## YScGe2O7 in C2
DD-RSH-CAM results
theoretical minimum direct band gap: 7.872 eV